Calculated properties

compound, symmetry, case, theory, remark, lattice thermal conductivity along the a axis within a single 100 nm grain [W m⁻¹ K⁻¹], κL along b in a single 100 nm grain [W m⁻¹ K⁻¹], intragrain lattice thermal conductivity along c for a grain size of 100 nm [W m⁻¹ K⁻¹]
tetragonal La2MnAgAs2O2, "P-4m2, No. 115", at 300 kelvin, r²SCAN, "metallic, and in good metals electrons carry most of the heat; the lattice part leaves out scattering by electrons, so may be too high", 3.2, 3.2, 0.69
monoclinic CsBiO2, "C2/c, No. 15", at 300 kelvin, r²SCAN, -, 1.1, 0.48, 1.9
Na2Se2, P63/mmc, at 300 K, r2SCAN+rVV10, -, 1.2, 1.2, 0.88
triclinic MnIn2Se3S, "P1, No. 1", at 300 kelvin, r2SCAN+rVV10, -, 2.1, 2.2, 2.7
rhombohedral MgV(CO3)2, "R-3, No. 148", at 600 kelvin, r2SCAN+U, -, 7.2, 7.2, 5.7
orthorhombic Ba3Sb2O, "Pbam, No. 55", at 300 kelvin, r2SCAN+rVV10, -, 0.87, 0.69, 1.2
rhombohedral Mg2P2Se6, "R-3, No. 148", at 600 kelvin, r2SCAN+rVV10, -, 2.4, 2.4, 0.41
trigonal YSiBO5, "P31, No. 144", at 300 kelvin, r²SCAN, -, 2.4, 2.4, 3.8
tetragonal BaMg2Sb2, "I4/mmm, No. 139", at 600 kelvin, r2SCAN+rVV10, -, 1.2, 1.2, 0.50
monoclinic Ca2HfZrN4, "P2/m, No. 10", at 600 kelvin, r²SCAN, -, 3.9, 4.7, 2.4
monoclinic SrTi2O5, "C2, No. 5", at 300 kelvin, r²SCAN, -, 1.4, 2.5, 1.5
tetragonal TaO(AsO4), "P4/n, No. 85", at 600 kelvin, r²SCAN, -, 3.9, 3.9, 4.1
orthorhombic In2SnO5, "Cmcm, No. 63", at 300 kelvin, r²SCAN, -, 5.4, 3.9, 6.5
Cs2RbMn2F7, I4/mmm, at 300 K, r2SCAN+U, -, 1.6, 1.6, 0.69
CsAgTeS3, P21/c, at 300 K, r2SCAN+rVV10, -, 0.47, 0.53, 0.58
trigonal NiGa2Se4, "P-3m1, No. 164", at 300 kelvin, r2SCAN+rVV10, -, 8.6, 8.6, 0.61